First-principles data

formula  system  theory  remark  result
scission of surface-bound MoO2(CH3)I into surface-bound MoO2I and CH3 on Mo(110)  -  harmonic transition-state theory on optB88-vdW//rev-vdW-DF2  the same calculation in rev-vdW-DF2 missed its lab check on barriers; the barrier may be too low, as DFT didn't follow the whole path  log10 of the forward rate constant in s⁻¹ (200 °C) 10.0; log10 of the forward rate constant in s⁻¹ (300 °C) 10.5; log10 of the forward rate constant in s⁻¹ (400 °C) 10.9
reaction Ru(dmpd)2* + O* → Ru(dmpd)* + CH3C(CH2)CHC(CH3)CH2O* on Ru(0001)  dmpd: 2,4-dimethylpentadienyl  harmonic transition-state theory on rev-vdW-DF2  this method missed its lab check on barriers; only an estimate, as no saddle converged  log10 of the forward rate constant in s⁻¹ (200 °C, per site at unit coverages) 5.5; log10 of the forward rate constant in s⁻¹ (300 °C, per site at unit coverages) 7.1; log10 of the forward rate constant in s⁻¹ (400 °C, per site at unit coverages) 8.2; log10 of the backward rate constant in s⁻¹ (300 °C, per site at unit coverages) -12.3